Calculated properties

GW (G0W0 from r2SCAN) gives ScInO3 [R-3] a calculated minimum vertical gap between the valence and conduction bands of 5.48 eV, a quasiparticle renormalization factor Z at the VBM of 0.77, a Z factor at the conduction band edge of 0.83, a calculated band-gap energy (incl. SOC) of 5.27 eV and a calculated minimum direct band gap with spin-orbit coupling of 5.47 eV.
HSE06 predicts that BaAgCoF6 [P1] has a calculated minimum vertical gap between the valence and conduction bands of 3.35 eV.
GW (G0W0 from r2SCAN) predicts that LiAlSi2O6·H2O [P1] has a calculated minimum vertical gap between the valence and conduction bands of 8.81 eV, a quasiparticle renormalization factor Z at the VBM of 0.82 and a Z factor at the conduction band edge of 0.88.
r2SCAN+rVV10 gives SrSmInBr6 [P-31c] (remark: 4f levels left out) a calculated minimum vertical gap between the valence and conduction bands of 3.35 eV.
r2SCAN+rVV10 predicts that CoZr6Br15 [Im-3m] has a calculated minimum vertical gap between the valence and conduction bands of 1.21 eV.
HSE06 gives CdHf(BO3)2 [R-3] a calculated minimum vertical gap between the valence and conduction bands of 6.31 eV, a calculated band-gap energy (incl. SOC) of 5.71 eV and a calculated minimum direct band gap with spin-orbit coupling of 6.29 eV.
HSE06 gives La2MnInSe5 [Cmc2_1] a calculated minimum vertical gap between the valence and conduction bands of 0.23 eV.
r2SCAN+rVV10 gives CsK2VSe4 [I-42m] a calculated minimum vertical gap between the valence and conduction bands of 1.53 eV.